First-principles data

We ran r²SCAN on Al2RuGa3 (R-3m, #166) and found that its density of states N(E) averaged over approximately EF ± 0.2 eV is 0.443 states/eV per atom, its Drude plasma energy ħω_p averaged over directions is 5.251 eV, its in-plane Drude plasma frequency is 5.848 eV, its unscreened plasma frequency along c is 3.783 eV, its directionally averaged resistivity–mean free path product is 11.39 10⁻¹⁶ Ω m² and its ρ0λ within the basal plane is 9.402 10⁻¹⁶ Ω m². We ran GGA-PBEsol on SrLaPt2Zn2 (P-3m1) and found that its enthalpy of formation is -0.7 eV atom⁻¹. When H-phase Ti2AlC is calculated with HSE06, the density of states N(E) averaged over approximately EF ± 0.2 eV is 0.243 states/eV per atom. When Mg6NbV2Pb3 (C2/m, #12) (cell parameters taken from Mg6Ti2NbPb3) is calculated with GGA-PBEsol, the magnetization M is 0.4 μB/atom. When Hf3TiRh2 (P4mm) is calculated with PBEsol+DMFT, the computed band gap is 0.0 eV. We ran HSE06 on Ir3ZnGa2 (P4/mmm, #123) and found that its density of states N(E) averaged over approximately EF ± 0.2 eV is 0.152 states/eV per atom, its shear modulus (VRH average) is 110.2 GPa, its Hill-averaged Young's modulus is 287.1 GPa, its C11 is 388.2 GPa, its C12 is 174.1 GPa and its C13 is 170.5 GPa. When stannite Cu2HgSnTe4 (+2.25% (001) biaxial strain) is calculated with HSE06, the computed minimum direct energy gap is 0.324 eV, the E(ε) − E(0) is 5.647 meV per atom and the average in-plane stress (tensile positive) is 1.276 GPa. When magnesium sulfide (R3m, #160) is calculated with r²SCAN, the C33 is 94.83 GPa, the C44 is 19.48 GPa, the VRH Poisson's ratio is 0.344, the vL (polycrystal) is 6.566 km/s, the transverse wave speed cT in a polycrystalline solid is 3.204 km/s and the Debye temperature from elastic constants is 379.1 K.